Calculations on filled skutterudite LaOs4P12 (Im-3) with PBE yield a density of states within about 0.4 eV of the Fermi level of 0.244 states/eV per atom. Calculations on IrCuAl5 (Cm) with r2SCAN yield a density of 6.192 g/cm³, a mean distance to the nearest neighbour of 2.574 Å, a lattice constant a of 12.10 Å, a lattice constant b of 2.792 Å, a lattice constant c of 6.407 Å and a β of the conventional cell of 104.5 °. Calculations on silver gallium aluminum oxide (Ag2GaAlO4) (P-3m1, trigonal) with SevenNet-l3i5 (machine-learned potential) yield a shear modulus (Hill average) of 48.34 GPa, a Young's modulus (Hill average) of 130.6 GPa, an elastic constant C11 of 237.0 GPa, an elastic constant C12 of 81.68 GPa, an elastic constant C13 of 74.03 GPa and an elastic constant C33 of 407.4 GPa. Calculations on Sc2InB3N6 (Amm2, orthorhombic) with PET-MAD-S 1.6 (machine-learned potential) yield a lowest optical phonon at the zone centre (negative if imaginary) of -572.2 cm⁻¹. Calculations on CsCl-type KBr with PBEsol yield a lattice constant a of 3.932 Å, a density of 3.249 g/cm³, a mean distance to the nearest neighbour of 3.406 Å, a shortest distance from K to its first shell of neighbours of 3.406 Å and a longest distance from K to its first shell of neighbours of 3.406 Å. In experiments on KBr (rocksalt, Fm-3m), the density is 2.75 g/cm³. With rev-vdW-DF2, we obtain for VReS2Te2 (P-6m2, hexagonal) (-1.5% biaxial strain in the (0001) plane) a volume of 19.8 Å³/atom. Calculations on cubic Laves phase MgZn2 (started as R32) with revTPSS (remark: doubtful: it includes the strain energy of another functional's geometry) yield a formation energy of -0.13 eV/atom. Experiment gives MgZn2 (MgZn2 type (C14), P63/mmc) a formation enthalpy of -32.7 kJ/mol (298 K). With PBEsol, we obtain for Ag2TeO3 (C2/m, monoclinic) (-3% uniaxial strain along [100], other dimensions held) an energy relative to the unstrained cell of 3.254 meV/atom and a uniaxial stress, positive in tension of -1.680 GPa.